Simulation summary

We ran EV93 on a V_Co[0] center (next to 8 Co and 4 Ni) in tetragonal MnCo5Ni2 (space group P4/mmm, #123) (32-atom cell) and found that its density of states within about 0.4 eV of the Fermi level is 1.086 states/eV per atom, its spin polarisation near the Fermi level is -59.16 %, its net spin moment of the cell is 51.05 μB and its largest spin moment on one atom is 3.303 μB.

We ran GFN1-xTB (tight binding) on a V_Si[0] center (site 8 of 8) in rhombohedral SnGe5Si8 (space group R3m, #160) (42-atom cell) (remark: doubtful: a label or description may not fit the structure that was computed) and found that its density of states within about 0.4 eV of the Fermi level is 0.226 states/eV per atom.

When a B_i[0] center in monoclinic PdCu4 (space group C2/m, #12) (30-atom cell) is calculated with DFT-PBEsol, the density of states within about 0.4 eV of the Fermi level is 0.329 states/eV per atom.

We ran DFT-HSE06 on a W_Zr center in cubic HfZrAl4 (space group F-43m, #216) (1 in 4) and found that its density of states within about 0.4 eV of the Fermi level is 0.325 states/eV per atom.

When a Pd_Ni center (next to 8 Al, 4 Ir, 1 Ni and 1 Pt) in monoclinic IrPtNi2Al4 (space group Cm, #8) (1 in 8) is calculated with SCAN+rVV10, the density of states within about 0.4 eV of the Fermi level is 0.409 states/eV per atom.

We ran DFT (LDA) on a V_Pd[0] center (next to 2 In, 8 Pd and 2 W) in tetragonal WPd6In (space group P4/mmm, #123) (32-atom cell) and found that its density of states within about 0.4 eV of the Fermi level is 0.675 states/eV per atom.

When an In_Ag[0] center (11-fold site) in hexagonal LaAg3In2 (space group P63/mmc, #194) (36-atom cell) is calculated with DFT-PBEsol, the density of states within about 0.4 eV of the Fermi level is 0.406 states/eV per atom.

When hexagonal Fe6Al2B (space group P-62m, #189) is calculated with DFT-r2SCAN, the density of states within about 0.4 eV of the Fermi level is 0.493 states/eV per atom, the spin polarisation near the Fermi level is -52.41 % and the largest spin moment on one atom is 2.666 μB.

When an Y_i[0] center in rhombohedral LaYPS (space group R3m, #160) (52-atom cell) is calculated with DFT-HSE06, the density of states within about 0.4 eV of the Fermi level is 0.321 states/eV per atom.

We ran DFT (LDA) on PdCoGe (space group P-62m) (remark: not the ground state) and found that its density of states within about 0.4 eV of the Fermi level is 1.135 states/eV per atom, its spin polarisation near the Fermi level is -59.81 % and its largest spin moment on one atom is 0.991 μB.

When HfPtSi (space group P21/m) is calculated with TM, the density of states within about 0.4 eV of the Fermi level is 0.278 states/eV per atom.

We ran WC on a Ga_Pd center in B2 PdAl (25% Ga) and found that its density of states within about 0.4 eV of the Fermi level is 0.274 states/eV per atom.